[ωB97X-D3(BJ)] gaseous [(InF3)2]⁻, doublet, rearranged, anion of: indium trifluoride dimer: In-In internuclear distance = 3.053 Å, shortest indium–fluorine distance = 1.970 Å
[CCSD(T)//PBE0-D3(BJ)] gas-phase reaction MoOF4 + SiH4 → Mo(O)HF3 + SiH3F (remark: not checked against measurements): reaction enthalpy change, ΔH_rxn (298 K) = -17.9 kJ/mol
[DFT (r2SCAN)] 4H-silicon carbide, Be atom occupying a C lattice site, on the quasi-cubic site of C, net spin 1 μB at charge -1 and 0 μB at charge -2 (remark: the same atoms are lower as another defect; from an extrapolated curve; such barriers missed their lab check, and real ones can be far lower): classical hole-capture energy barrier from the crossing of the configuration-coordinate curves, initial charge -2 = 1.44 eV
[HSE06 ΔSCF on r²SCAN+rVV10 geometries] SiO2(101) (α-cristobalite, single SiOH: 4.9 nm⁻²), C atom (in C4H13HfN2O; bonded to 3 H and N; C-N 1.47 Å; one of 3 alike) of the adsorbed product of the step O-Hf(C5H5)(NMe2)2* + H2O → O-Hf(NMe2)2(OH)* + CpH (earlier: HfCp(NMe2)3 binds at O-H and loses NMe2 as HNMe2), coverage 0.61 per nm² (remark: not checked against measurements; the product may have lower forms): C 1s core-level shift (CLS) from the C site with 3 H and one N as bonded neighbors in gas-phase Hf(C5H5)(NMe2)3 = 0.24 eV
[ωB97M-V/SMD//B3LYP-D4] cleavage of the Si–Si bond in the Si cluster model Si(SiH3)F2-SiH3 by aqueous F⁻, 3 further explicit waters, etchant at 1 mol/L, associative path (remark: this method missed its lab check): activation free energy at 25 °C (largest rise from the reactants or any earlier minimum) = 56.6 kJ/mol, log10 of the per-bond transition state theory rate in s⁻¹ at 25 °C in 1 M etchant = 2.9, decimal logarithm of the second-order Eyring rate coefficient per bond in dm³ mol⁻¹ s⁻¹ at 25 °C and infinite dilution = 4.6
[DFT (r2SCAN)] molybdenum disilicide (I4/mmm), free-standing 1.13 nm thick (110) film, 5 atomic layers, with 5.6 F atoms/nm² adsorbed in an ordered layer on the top face, 300 K, current along [1-10] (remark: not checked against measurements): ballistic Landauer conductance per unit width at μ − EF = -0.2 eV = 6.58 G₀/nm, ballistic Landauer conductance per unit width at μ − EF = -0.1 eV = 4.54 G₀/nm, ballistic Landauer conductance per unit width at μ − EF = +0.1 eV = 3.53 G₀/nm, ballistic Landauer conductance per unit width at μ − EF = +0.2 eV = 4.56 G₀/nm
[ωB97M-V/SMD//B3LYP-D4] second intermediate in the aqueous cleavage of the Ge-H bond of Ge(SiH3)F2-H (a cluster model of SiGe) by HF2⁻, 3 further explicit waters, etchant at 1 mol/L, associative path; at this point: adduct: bond order (Wiberg) of the Ge–H linkage to the departing fragment = 0.86, central Ge atomic charge (IAO) = 1.15 e, IAO charge on the leaving H = -0.16 e
[r²SCAN+rVV10] AbA BcB-stacked WS2 bilayer at 0° twist, sites lettered from the bottom, anions in capitals (remark: not checked against measurements): energy difference between the two topmost valence bands at K = 59 meV, V_top − V_bottom (mean electrostatic potential at each layer's atoms) = -52.5 mV, areal density of electrons transferred from the bottom to the top layer = 1.63 ×10¹² cm⁻²
[a mean-field microkinetic model on RPBE//rev-vdW-DF2 (worse than guessing on published processes)] thermal ALD cycle MoOCl3 / purge / O2 / purge for Mo on Mo(110), doses: 10 Pa for 2 s then 100 Pa for 10 s, with 5 s purges (remark: this model missed its lab check; saturation is unsure, as dense layers rebuild the surface; no growth of Mo, with solid Mo4O11 favoured; that may be false, as this functional puts deposition too far uphill): net areal density of Mo atoms added per cycle at 100 °C = 0.00 atoms/nm², net areal density of Mo atoms added per cycle at 200 °C = 0.00 atoms/nm², net areal density of Mo atoms added per cycle at 300 °C = 0.00 atoms/nm², net areal density of Mo atoms added per cycle at 400 °C = 0.00 atoms/nm²
[r²SCAN+rVV10] bare, unpassivated (001) surface of the C54 polymorph of TiSi2, F atom (in C4F5; bonded to C; F-C 1.36 Å; one of 4 alike) of reacted octafluorocyclobutane (split into F (on Ti), C4F5 (on Ti) and 2 × F (on Si and Ti)), coverage 0.64 per nm² (remark: the thin slab distorts; the surface is metastable, as it has a lower form; other products may be lower): vertical offset Δz from the highest non-H atom of the pre-adsorption surface = 3.3 Å
[PBEsol on HSE06 geometries] monoclinic hafnium oxide (P2_1/c), Cu atom occupying a Hf lattice site, charge +1, spin 1, about C1 symmetry, nucleus: O with 2 Hf at 2.06 to 2.09 Å and 1 O at 2.30 Å, 2.71 Å from the atom with the most spin (remark: a lower, rearranged state exists; the ground state is unsure): ¹⁷O A_iso = -13.5 MHz, electron–nuclear dipolar coupling constant T for ¹⁷O (A∥ = A_iso + 2T) = -44.6 MHz, ¹⁷O CQ = -8.82 MHz, net spin within the atom's Voronoi cell = 0.630 electrons
[DFT (r2SCAN)] low-density amorphous InGaZnO4 (5.24 g/cm³), In atom (bonded to 6 O; 2.97 Å from the defect) at interstitial H (charge -1; as H on metal; nearest metals Ga at 1.6 Å, Zn at 2.4 Å, Zn at 2.4 Å, Zn at 2.8 Å and In at 3.0 Å) (remark: such values missed their lab check, which had only other elements; a learned potential made the glass; usually not the lowest form at this charge): C_Q(¹¹⁵In) = -156 MHz, EFG tensor asymmetry = 0.68
[HSE06 ΔSCF on r²SCAN+rVV10 geometries] gaseous bismuth trichloride (BiCl3), Bi atom (bonded to 3 Cl), isolated molecule (remark: its lab check passed, but lacked some of these elements): core-level Bi 4f7/2 binding-energy shift (relative to Bi bonded to 3 C in gaseous BiMe3) = 3.40 eV
[optB88-vdW//rev-vdW-DF2] H transfer to the surface, BH2OC(CF3)(CHC(CF3)(O))* → BHOC(CF3)(CHC(CF3)(O))* + H*, on Ru(0001) (remark: the same calculation in rev-vdW-DF2 missed its lab check; DFT didn't follow the whole path): activation barrier relative to the adsorbed reactant = 0.09 eV, transition-state energy relative to the gas-phase reactant = -2.96 eV
[optB88-vdW//rev-vdW-DF2] AlH[MeC(NMe)2] on CoAl(110) with Al/Co termination, Me-amd: N,N'-dimethylacetamidinate (remark: the same calculation in rev-vdW-DF2 missed its lab check): E_f (vs. Al(s), CH4(g), NH3(g), H2(g)) = 0.84 eV
[r²SCAN+rVV10] wurtzite Al0.75Sc0.25N doped with 8.33% La on the cation sites, (0001) film at -3% biaxial strain, one quasi-random Al32Sc12La4N48 cell, uniform polarization reversal through the layered hexagonal structure: volume per cation at the transition state = 23.95 Å^3, transition-state c/a ratio = 1.699, calculated energy band gap (at the transition state) = 1.9 eV
[PBEsol on r²SCAN geometries] niobium (Im-3m), slip by 1/2[1-11] on (110), under 3% compressive strain along the plane's normal, counting the work against that constant stress (remark: not checked against measurements): γ_usf with in-plane atomic positions held fixed and relaxation along the plane normal = 812 mJ/m²
[r²SCAN ΔSCF] amorphous In-Zn oxide (In:Zn = 2:1), In atom (with a share of the trapped electrons; neighbours O at 2.14, 2.26, 2.27 and 2.40 Å; nearest metal In at 2.94 Å; 3.17 Å from the defect) at interstitial H (charge -1; as a hydroxyl; nearest metals In at 2.6 Å, Zn at 2.7 Å, In at 2.7 Å, In at 2.7 Å and Zn at 2.8 Å) (remark: not checked against measurements; a learned potential made the glass; it may ionize in a larger cell; metals trap two of the electrons, and in HSE06 such forms are almost never as stable as charge +1; without the cell's charged background, about 0.2 eV higher per unit of positive charge): XPS chemical shift ΔEb of the In 3d level relative to its mean in the defect-free film = -0.50 eV
[r²SCAN with HSE06 band edges] diamond (carbon), interstitial Si (remark: a lower state may be missing; not converged with the cell's size; such peaks were too low in GaN): Eem (radiative h⁺ capture, initial charge -1) = 2.61 eV
[RPBE//rev-vdW-DF2] elementary step SiHI2* → SiI2* + H* at the Ni/Si-terminated (111) surface of NiSi (remark: not checked against measurements; the surface itself rearranges; a bond is so stretched that an adsorbate may be little more than its pieces): reaction energy at infinite separation of the adsorbed species = -0.70 eV
[optB88-vdW//rev-vdW-DF2] HF(ads) → F(ads) + H(ads) on Ir(111) with 13.6 F atoms per nm² preadsorbed, 1.03 nm² cell (remark: the same calculation in rev-vdW-DF2 missed its lab check on clean surfaces' barriers; only an estimate, as no saddle converged; a reactant or product has no intact minimum): Ea,rev (from separately adsorbed products) = 1.05 eV, transition-state energy relative to the gas-phase reactant = 0.92 eV, difference in gas-referenced transition-state energy between the covered and clean surfaces (covered − clean) = 0.58 eV
[r²SCAN ΔSCF on r²SCAN+rVV10 geometries] (2×1)-reconstructed Si(100) surface with each dimer atom capped by one Cl, O atom (bonded to 2 Si of the surface) of reacted H2O2 (split into H2O (with no bond to the surface) and O (on Si)), coverage 0.85 per nm² (remark: not checked against measurements; other products may be lower): ΔBE(O 1s) vs. O bonded to H and O in H2O2(g) = -3.86 eV, initial-state part of the O 1s shift (relative to O bonded to H and O in gaseous H2O2) = -0.33 eV, final-state (screening) part of the O 1s shift (relative to O bonded to H and O in gaseous H2O2) = -3.53 eV
[rev-vdW-DF2//r²SCAN+rVV10] (111)-oriented germanium in which every top surface atom carries one H atom, etch step (*Ge)2GeF2 + HF(g) → (*Ge)GeF3 + *GeH (HF breaking the Ge-Ge back bond; once the site has reacted with 1 HF), 1.25 nm² cell (remark: r2SCAN+rVV10 missed its lab check on barriers): activation energy from the adsorbed state = 1.57 eV, TS energy relative to isolated reactants = 1.18 eV, backward activation energy Ea,b = 1.16 eV
[B2GP-PLYP-D3(BJ)//ωB97X-D3(BJ)] gas-phase dissociative electron attachment e⁻ + Si(iBu)Cl3 → Si(iBu)Cl2 + Cl⁻ (remark: not checked against measurements): 0 K thermochemical threshold energy = 1.19 eV
[transition-state theory on r²SCAN+rVV10] platinum adatom on rhodium (100) (remark: this method missed its lab check on barriers; the program warned about an electronic state): surface-diffusion hop rate per path, lowest-barrier direction, 25 °C = 1.2e-05 s⁻¹, surface-diffusion hop rate per path, lowest-barrier direction, 100 °C = 0.036 s⁻¹, surface-diffusion hop rate per path, lowest-barrier direction, 250 °C = 320 s⁻¹, surface-diffusion hop rate per path, lowest-barrier direction, 400 °C = 49000 s⁻¹
[ωB97M-V//PBE0-D3(BJ)] gas-phase reaction [CdF2]2 → 2 CdF2 (remark: not checked against measurements): enthalpy of dissociation at 298 K = 140.9 kJ/mol, ΔG (298 K, 1 bar) = 102 kJ/mol, ΔG (500 K, 1 bar) = 74 kJ/mol, ΔG (700 K, 1 bar) = 45 kJ/mol
[LAK on r²SCAN geometries] a-In–Ga–Zn–O with cation ratio In:Ga:Zn = 1:3:2, Zn atom (neighbours O at 1.92, 1.93, 1.96 and 2.08 Å; nearest metal Zn at 2.78 Å; 3.02 Å from the defect) at interstitial H (charge 0; as H on metal; nearest metals In at 2.2 Å, Ga at 2.7 Å, Ga at 2.9 Å, Zn at 3.0 Å and Zn at 3.0 Å) (remark: a learned potential made the glass; the isotropic part lacks core polarization; this form is never the stable one in HSE06): zinc-67 isotropic hyperfine constant = -5.2 MHz, ⁶⁷Zn hyperfine principal value (smallest in magnitude) = -5.0 MHz, ⁶⁷Zn hyperfine principal value (intermediate in magnitude) = -5.3 MHz, ⁶⁷Zn hyperfine coupling Azz (largest-magnitude principal value) = -5.4 MHz
[binary-encounter-Bethe (BEB) theory on Hartree-Fock orbitals with an ωB97M-V threshold] gaseous AlHMeCl, name: chlorohydrido(methyl)aluminium (remark: not checked against measurements): total electron-impact ionization cross section Q_ion(12 eV) = 0.192 Å², total electron-impact ionization cross section Q_ion(15 eV) = 1.20 Å², total electron-impact ionization cross section Q_ion(20 eV) = 3.71 Å², total electron-impact ionization cross section Q_ion(30 eV) = 6.85 Å², total electron-impact ionization cross section Q_ion(50 eV) = 9.14 Å², total electron-impact ionization cross section Q_ion(70 eV) = 9.43 Å²
[ωB97M-V//ωB97X-D3(BJ)] gaseous c-C6H12, name: cyclohexane: energy of the relaxed cation relative to the cation at the neutral geometry = -0.59 eV
[rev-vdW-DF2] I in place of one Al atom 4.4 Å below the Al/Ir-terminated IrAl(110) surface: Δz of I from the topmost clean-surface atoms (positive outward) = -4.23 Å, shift of I from its lattice site = 0.16 Å, distance between I and the closest Ir atom = 2.60 Å, distance between I and the closest Al atom = 3.03 Å, net charge on iodine (Bader partitioning) = 0.50 e, Δr_max (host atoms) = 0.22 Å
[DLPNO-CCSD(T)/CBS//B3LYP-D4 plus ωB97M-V/SMD solvation] Si-H bond cleavage in Si(SiH3)(OH)2-H (Si cluster model) by aqueous F⁻, 3 further explicit waters, etchant at 1 mol/L, associative path (remark: this method missed its lab check): product-complex free energy at 25 °C, referenced to the free reactants = -66.3 kJ/mol
[r²SCAN-D4//ωB97X-D3(BJ)] gas-phase dissociation Hf(OMe)3(SMe) → Hf(OMe)3 + SMe (remark: not checked against measurements): bond dissociation energy at 0 K = 3.76 eV